Computed values

With BEEF-vdW, we obtain for a (0 1 0) slab of Be2ZnSe3 in Cc, #9 (5.6 Å thick film) an electron affinity of 3.83 eV.
With HISS, we obtain for a (1 0 0) slab of Na2PtSe2 in Cmc2_1, #36 (3.7 Å thick film) an electron affinity of 2.77 eV.
Calculations on the (010) surface of Ag2Al in P21/m (6.0 Å film) with HISS (remark: doubtful: it includes the strain energy of another functional's geometry) yield a surface energy of 1.00 J/m².
With r2SCAN, we obtain for the (100) surface of SrIr2Si2 in I4/mmm (12.3 Å film) a mean distance to the nearest neighbour of 2.509 Å, a distance between the film's outermost nuclei of 11.17 Å and a shortest distance between two atoms of 2.277 Å.
With PBEsol, we obtain for Au6Cu5 in Immm, #71 a lowest optical phonon at the zone centre (negative if imaginary) of 52.75 cm⁻¹.
Calculations on LaZn2GeN in Cmcm, #63 with optPBE-vdW yield a formation energy of -0.58 eV per atom.
With MS1, we obtain for Ru2Rh2Co5 in Imm2, #44 a density of states within about 0.4 eV of the Fermi level of 1.035 states/eV per atom, a spin polarisation near the Fermi level of -3.20 % and a largest spin moment on one atom of 1.921 μB.
Calculations on a (110)-oriented film of Ti2CO (thickness ≈ 8 Å, Ni substituted for the outermost Ti) with PBEsol yield a density of states within about 0.2 eV of the Fermi level of 0.582 states/eV per atom.
With HSE06, we obtain for a (1 0 0) slab of NbMo4 in I4/m, #87 (10.6 Å thick film) a work function of 4.20 eV.
With HSE06, we obtain for Cu2HgO4 in I4_1/a, #88 a calculated widest gap near the Fermi level of 1.712 eV and a calculated gap between filled and empty levels of 1.712 eV.
With r2SCAN, we obtain for a (1 1 0) slab of Rh4CoGa5 in P4/mmm, #123 (8.4 Å thick film) (remark: doubtful) a work function of 4.81 eV.
Calculations on a neutral vacant palladium site (Va(Pd)) (site 3 of 4) in V2Pd9Bi in P4/mmm, #123 (periodic cell with 24 atoms) with PBEsol yield a density of states within about 0.4 eV of the Fermi level of 0.929 states/eV per atom, a spin polarisation near the Fermi level of 50.17 %, a net spin moment of the cell of 4.763 μB and a largest spin moment on one atom of 1.410 μB.